DFT results

HfO2:Zr (75 cat%) in the monoclinic P21/c phase, fully relaxed, single Zr24Hf8O64 SQS / HSE / calculated Eg (counting any defect levels) 5.4 eV
CHNH2* fragmentation step giving NH2* + CH* on a HfN(100) slab with an Hf/N mixed termination / rev-vdW-DF2 (remark: the program warned about an electronic state) / breaking C-N bond distance at the TS 2.05 Å / modulus of the imaginary harmonic frequency of the transition structure on a rigid slab 412 cm-1 / net Bader charge of the adsorbate at the transition state -0.51 e / ZPE correction to the forward barrier -0.07 eV
diamond cubic Si (No. 227), As_Si-C_Si, N↑ − N↓ equivalent to 0 μB at q = +1 and 1 μB at q = 0 / DD-r2SCAN + one-dimensional multiphonon theory with HSE06 coupling (remark: the pair isn't bound at some charges; from an extrapolated curve; near or past the s-wave limit, so it only shows fast capture; such values missed their lab check badly, and real capture can be far faster) / electron-capture cross section of the +1 charge state at 300 K, direct multiphonon process 1.8e-13 cm²
reaction H2O* + O* → 2 OH* on Ru(0001) precovered with 11.8 O per nm², surface cell area 1.02 nm² / harmonic transition-state theory on rev-vdW-DF2 (remark: this method missed its lab check on clean surfaces' barriers) / log10 of the reverse rate constant in s⁻¹ at 300 °C, per site at unit coverages 9.5
gaseous AsCl2Br⁻, doublet, anion of: bromodichloroarsine / ωB97X-D3(BJ) / ZPE correction 0.065 eV
clean (111) surface of rhodium, surface Rh atom (bonded to 9 Rh, and to N of the adsorbate; 0.1 Å above the adsorbate-free surface's top heavy atom; one of 2 alike) beside intact adsorbed NH2, areal coverage of 1.01 per square nanometer / r2SCAN ΔSCF on r2SCAN+rVV10 geometries / Rh 3d5/2 binding energy (referenced to the Fermi level, calibrated to one measured line) 307.16 eV / Rh 3d5/2 binding energy shift relative to the substrate peak -0.06 eV / initial-state part of BE(Rh 3d5/2) − BE(substrate Rh 3d5/2) -0.19 eV / Rh 3d5/2 XPS shift due to final-state effects, measured from the substrate's own peak 0.13 eV
Os vacancy at the Al-terminated OsAl(111) surface (CsCl structure), most stable bulk-truncated termination / RPBE (remark: not checked against measurements; may depend on the cell's size; this ideal face wouldn't be stable in equilibrium; uses lower magnetic states in which it wasn't relaxed) / 300 °C effective formation energy referred to the bulk crystal at stoichiometry -0.73 eV
F_ad on the Al/Ir-terminated (110) facet of IrAl / r2SCAN+rVV10//rev-vdW-DF2 (remark: the same calculation in rev-vdW-DF2 missed its lab check on binding energies) / harmonic Gibbs free energy of adsorption at 10 Pa and 200 °C -3.30 eV / harmonic Gibbs free energy of adsorption at 10 Pa and 300 °C -3.10 eV / harmonic Gibbs free energy of adsorption at 10 Pa and 400 °C -2.90 eV
HfO2/SiO2 on Si(001), O atom (bonded to 2 Si at 1.59 to 1.67 Å with an angle of 138°; 1.6 Å from the defect's centre; 0.1 Å into the Si from the Si/SiO2 interface at the channel's lower face) at a Si dangling bond (backed by two Si and one O) (charge +1; 1.0 Å into the Si from the Si/SiO2 interface at the channel's lower face) in a stack / HSE (remark: one small model of the interface) / net charge on O from ground-state IAO population analysis -0.86 e
dissociation of adsorbed SiHCl2 into SiHCl* and Cl* on Si-terminated C54 TiSi2(111) / rev-vdW-DF2 (remark: not checked against measurements) / ΔEr (each adsorbed species calculated separately) -0.05 eV
bare TiN(100), reaction RuO4 → RuO3* + O* (dissociative adsorption), 1.16 nm² cell / RPBE//r2SCAN+rVV10 (remark: not checked against measurements) / reaction energy at the most stable site found, from separated reactants to product -5.41 eV
Ca3Ir4Ge4 (No. 217), relaxed using the r2SCAN functional / LAK / resistivity–mean free path product, constant-λ approximation 30.2 ×10⁻¹⁶ Ω m²
BN (No. 216), Si_B-Va_B, in the most stable geometry along its diffusion pathway / GGA-PBEsol (remark: not checked against measurements) / lowest principal value of the force dipole tensor at defect charge q = -2, Fermi level at the top of the valence band (positive when it dilates the crystal) 15.6 eV / intermediate principal component of the defect elastic dipole in charge state -2, Fermi energy at the valence-band maximum, positive for a defect that expands the host 22.7 eV / P_max(q = -2, EF = E_VBM), largest eigenvalue of the elastic dipole tensor (positive = expansion) 25.9 eV
aqueous cleavage of the Si-N bond of Si(NH2)2F-NHSiH3 (a cluster model of silicon nitride) by HO2⁻ (keeping its O-O bond), 3 additional explicit water molecules, 1 M etchant, associative mechanism / ωB97M-V/SMD//B3LYP-D4 (remark: this method missed its lab check; in ωB97M-V/SMD it lies below a neighboring minimum, so is no barrier from that side) / relative Gibbs energy of TS2 (hydrogen transfer, 25 °C, separated reactants as zero) 26.5 kJ/mol
H2* on W(110) / RPBE//rev-vdW-DF2 (remark: the same calculation in rev-vdW-DF2 missed its lab check on binding energies) / harmonic Gibbs free energy of adsorption at 10 Pa and 200 °C 0.70 eV / harmonic Gibbs free energy of adsorption at 10 Pa and 300 °C 0.90 eV / harmonic Gibbs free energy of adsorption at 10 Pa and 400 °C 1.09 eV
non-crystalline InGaZnO4 formed by cooling at 270 kelvin per picosecond, Zn atom (neighbours O at 1.97, 2.01 and 2.01 Å; H at 1.80 Å; nearest metal Ga at 2.78 Å; 1.8 Å from the defect) at an O vacancy holding one H (charge +1; as H on metal; the missing O was bonded to 1 In, 1 Ga and 1 Zn; nearest metals Ga at 1.8 Å, Zn at 1.9 Å, In at 2.2 Å, Zn at 3.2 Å and Ga at 3.2 Å) / LAK on r2SCAN geometries (remark: such values missed their lab check; a learned potential made the glass) / C_Q (e²qQ/h) of ⁶⁷Zn -20.5 MHz / η (EFG) 0.75